zircon-type HfSiO<sub>4</sub>, B substituting for Si, N↑ − N↓ equivalent to 2 μB at q = +1 and 1 μB at q = 0 by HSE06 (remark: the same atoms are lower as another defect; such values missed their lab check) => effective phonon energy at charge +1, +1/0 configuration coordinate 28 meV, reorganization energy in charge state 0, from the optimized geometry of charge state +1 1.24 eV, S<sub>HR</sub> in charge state 0, from the geometry of charge state +1 32, effective phonon energy at charge 0, +1/0 configuration coordinate 33 meV, FWHM at 0 K of the luminescence from electron capture by a centre of charge +1 0.49 eV
CdTe, P substituting for Te paired with a H interstitial defect, charge 0, C3v symmetry, atom: the defect's P, with 1 H and 3 Cd as neighbours by r2SCAN (remark: the structure may be metastable in r2SCAN) => largest principal self-force constant with all other atoms frozen 21.4 eV/Å², intermediate principal value of the onsite force-constant tensor Φ<sub>ii</sub> (all other atoms clamped) 9.69 eV/Å², on-site force constant along the softest direction (all other atoms fixed) 9.67 eV/Å²
alpha-Ga2O3 in R-3c, Ir on Ga's site by DD-RSH-CAM => PL band width W(300 K) for hole capture by the 0 state 0.64 eV
2H-MoS2 (P63/mmc) with Cl on 6.25% of the S sites (2.3×10²¹ cm⁻³), bulk layered crystal, periodic array of neutral dopants, at the undoped r2SCAN+rVV10 lattice, site symmetry 3m, no spin-orbit coupling by HSE06 on r2SCAN+rVV10 geometries (remark: not checked against measurements; another form is close in energy, and other methods may prefer it; the conduction band edge is ill-defined) => shift on doping of the fourth-lowest level into which the conduction band edge splits (majority spin) 0.081 eV, spectral weight of the fourth-lowest level into which the conduction band edge splits (majority spin) 18 %, shift on doping of the fifth-lowest level into which the conduction band edge splits (majority spin) 0.379 eV, spectral weight of the fifth-lowest level into which the conduction band edge splits (majority spin) 8 %
β-Si3N4(0001) with 6.0 NH2 and 6.0 NH per nm², band of the scissor of NH2 bonded to Hf and Si (mixed with the scissor of NH2 bonded to Hf; 4 modes per cell) at the reacting site before the step N-HfCl2(NH2)* + NH3 → N-HfCl(NH2)2* + HCl (earlier: HfCl4 binds at N-H and loses Cl as HCl, then NH3 replaces the grafted group's Cl with NH2, releasing HCl), 1.5 nm² cell by r2SCAN+rVV10 (remark: not checked against measurements) => out-of-plane IR intensity per cell 35 km/mol
AlN, Ca substituting for Al paired with a H interstitial defect, N↑ − N↓ equivalent to 1 μB at q = -1 and 0 μB at q = -2 by DD-r2SCAN (remark: one charge is never the lowest (negative U); the pair isn't bound at some charges; from an extrapolated curve; such barriers missed their lab check, and real ones can be far lower) => classical hole capture barrier at charge -2 from the configuration coordinate diagram 1.62 eV
monoclinic ZrO<sub>2</sub>, Zn substituting for Zr, charge -1, spin 1/2, about C1 symmetry, nucleus: Zr with 7 O at 2.08 to 2.20 Å, 2.08 Å from the atom with the most spin by HSE06 (remark: this charge is never the stable one) => quadrupole interaction constant eQV_zz/h for zirconium-91 -36.7 MHz, EFG asymmetry parameter η 0.28, ∫(ρ↑ − ρ↓) dV over the atom's Voronoi cell -0.019 electrons, PAW-sphere s spin population of the atom -0.003 electrons, PAW-sphere p spin population of the atom -0.001 electrons, atomic d spin population ρ<sub>d</sub> (PAW sphere) -0.014 electrons
amorphous GaZnO_x (Ga/Zn = 5/1), Ga atom (bonded to 4 O; 2.50 Å from the defect) at interstitial H (charge +1; as a hydroxyl; nearest metals Ga at 2.3 Å, Ga at 2.3 Å, Ga at 2.5 Å, Ga at 3.3 Å and Ga at 3.3 Å) by HSE06 on r2SCAN geometries (remark: such values missed their lab check; a learned potential made the glass) => ⁷¹Ga C_Q 17.7 MHz
sphalerite-type ZnO with Na and Sc occupying 25% and 25% of the cation sublattice, respectively, fully relaxed, single Zn<sub>24</sub>Na<sub>12</sub>Sc<sub>12</sub>O<sub>48</sub> SQS by r2SCAN+rVV10 => ECN of Zn 3.8, mean bond length around Zn 1.968 angstrom, ECN of Sc 3.9, mean bond length around Sc 1.985 angstrom, ECN of Na 3.9, mean bond length around Na 2.223 angstrom
4H-SiC, Al substituting for Si paired with O substituting for C, 4H polytype, charge 0, spin 1/2, on the hexagonal site of C and the quasi-cubic site of Si, about C1 symmetry, nucleus: Si with 4 C at 1.87 to 1.89 Å, 2.9 Å from the atom with the most spin, the 3rd highest in isotropic coupling's size of 3 such by HSE06 (remark: the isotropic part lacks core polarization) => A<sub>iso</sub>(²⁹Si) -30.0 MHz, ²⁹Si anisotropic hyperfine parameter b (with A∥ = a + 2b) -2.27 MHz
GaN, Be substituting for Ga paired with Ca substituting for Ga, lowest-energy configuration for each charge state by HSE06 (remark: not checked against measurements) => lowest principal value of the defect elastic dipole, q = -1, Fermi energy at the valence-band maximum (expansion positive) 3.0 eV, intermediate principal value of the elastic dipole tensor (positive = expansive) for charge state -1, Fermi level at the VBM 4.3 eV, P<sub>max</sub>(q = -1, E<sub>F</sub> = E<sub>VBM</sub>), largest eigenvalue of the elastic dipole tensor (positive = expansion) 5.5 eV
bare α-Al2O3(0001), ligand transfer O* + COF2 → O-COF* + F*, which hands F to a top Al atom (originally bonded to 3 O), 1.37 nm² cell by ωB97M-V//r2SCAN+rVV10 (remark: not checked against measurements; a barrierless path may exist; a higher saddle may lie on the way; the saddle covers only a later part of the step) => forward activation barrier starting from the adsorbed reactant 0.33 eV, apparent activation barrier relative to the separated reactants -0.96 eV
the gas-phase oxidative addition Pt(CH3)2(cod) + SiH2Cl2 → Pt(SiH2Cl)(CH3)2(cod)Cl, cod: 1,5-cyclooctadiene by ωB97M-V//ωB97X-D3(BJ) (remark: this method missed its lab check on activation energies; part of the path wasn't followed, so the barrier may be higher) => enthalpy of the singlet transition state relative to the separated reactants at 298 K 88.3 kJ/mol
Si, Bi substitutional paired with a Si interstitial, N↑ − N↓ equivalent to 1 μB at q = 0 and 0 μB at q = -1 by DD-r2SCAN (remark: it has rearranged away from the named sites; such values missed their lab check) => reorganization energy in charge state 0, from the optimized geometry of charge state -1 0.04 eV, S<sub>HR</sub> in charge state 0, from the geometry of charge state -1 1.9, effective phonon energy at charge 0, 0/-1 configuration coordinate 19 meV, reorganization energy in charge state -1, from the optimized geometry of charge state 0 0.04 eV, S<sub>HR</sub> in charge state -1, from the geometry of charge state 0 1.9, effective phonon energy at charge -1, 0/-1 configuration coordinate 19 meV
second transition state in the aqueous cleavage of the Si-O bond of Si(CH3)2(OH)-OH (a cluster model of a low-k organosilicate) by acid hydrolysis with H3O⁺, 3 further explicit waters, etchant at 1 mol/L, associative path; at this point: Si-O breaks and H transfer by B3LYP-D4/C-PCM => r(Si–O_leaving) 2.377 angstrom, imag. freq. (abs. value) 105 cm^-1
the aqueous cleavage of the Si-O bond of Si-OH at a corner of the cube Si8O12, whose other corners bear H (a cluster model of SiO2) by HF2⁻, 3 further explicit waters, etchant at 1 mol/L, associative path by ωB97M-V/C-PCM//B3LYP-D4 (remark: this method missed its lab check) => free energy of activation ΔG<sub>act</sub> (25 °C, max. rise from reactants or any prior minimum) 66.3 kJ/mol, common logarithm of the transition-state theory (TST) rate per bond per second in 1 molar etchant at 25 °C 1.2